With HSE06 on r2SCAN geometries, we obtain for an O atom (bonded to 2 Ga and 2 Zn; 3.75 Å from the defect) at interstitial H (charge +1; as a hydroxyl; nearest metals In at 2.5 Å, In at 2.7 Å, In at 2.7 Å, Zn at 2.7 Å and Ga at 2.7 Å) in amorphous InGaZnO₄ quenched at 3 K/ps (remark: such values missed their lab check; a learned potential made the glass) a nuclear quadrupole coupling constant C_Q of ¹⁷O of -3.21 MHz.